## Ga3AlP2Sb2 (P3m1), (11-20) surface, 8.2 Å film
HSE06 results
theoretical Eg (direct): 1.901 eV

## BaScSn (P4/nmm, #129)
MACE-MPA-0 (machine-learned potential) results
V/N: 34.8 A^3/atom

## HfTa3Si2 (Fmm2, #42), neutral Si vacancy, 36-site supercell, all Δμ = 0 relative to the elemental phases
PET-MAD-S 1.6 (machine-learned potential) results
formation energy E_f: 3.27 eV

## Ca2Rh (I4/mcm)
SOGGA results
DOS near EF (about ±0.2 eV): 0.589 states/eV per atom

## AgNCO (P2_1/m, #11), O-site Cl, substituted fraction x = 1/8
r²SCAN+rVV10 results
theoretical largest energy gap near the Fermi level: 2.229 eV
theoretical energy of the lowest unoccupied state relative to the highest occupied state: 0.000 eV

## LaYGa2Al2 (P-3m1, #164)
PBEsol results
bulk modulus: 70 GPa

## PbSn2HgTe4 (P2/m, #10), Sn-site In (site 2 of 2), 25% In substitution
PBEsol results
DOS near EF (about ±0.4 eV): 0.390 states/eV per atom

## chalcopyrite silver aluminum telluride
PBEsol results
ΔHf: -0.30 eV/atom

## Cu2SiTe3 (Cc, #9), (010) facet, film thickness 18.7 Å
LDA results
remark: doubtful
electron work function: 4.92 eV

## potassium tantalate (KTaO3) (C2/c, #15), (010) facet, film thickness 10.6 Å
PBEsol results
ionisation energy: 5.99 eV

## La2Hf2O5Se2 (I4/mmm, #139), (101) facet, film thickness 12.0 Å
MACE-MPA-0 (machine-learned potential) results
γ_surf: 0.89 J/m2

## Zn2Cr3AlSe8 (R-3m, #166), neutral Se vacancy (next to 1 Al, 2 Cr and 1 Zn), cell size N_atoms = 28
PBEsol results
remark: doubtful: the moment doesn't fit the electron count, so bands are partly filled on this k-mesh
theoretical largest energy gap near the Fermi level: 0.227 eV
theoretical energy of the lowest unoccupied state relative to the highest occupied state: 0.000 eV

## Ge2PN3 (P21)
PBEsol+D3(BJ) results
remark: doubtful: it includes the strain energy of another functional's geometry
mixing energy relative to GeN2 and GeP2 in the Pa-3 structure: 270.5 meV atom⁻¹

## D022 TaPd3 (I4/mmm), Ag substituting for Pd (site 2 of 2), 1 in 27
r²SCAN results
lattice constant a: 3.889 Å
cell length c: 8.058 Å
average nearest-neighbor distance at the 12-coordinate dopant site: 2.802 Å
relative change in volume per atom: 0.377 %

## MgHfPtZn (F-43m, #216), Pt-site Al, 12.5% Al substitution
r²SCAN results
lattice constant a: 6.480 Å
average nearest-neighbor distance at the 8-coordinate dopant site: 2.862 Å
relative change in volume per atom: 0.779 %

## BaPdS2 (Cmcm, #63), (110) facet, film thickness 5.7 Å
mTASK results
ionisation energy: 2.97 eV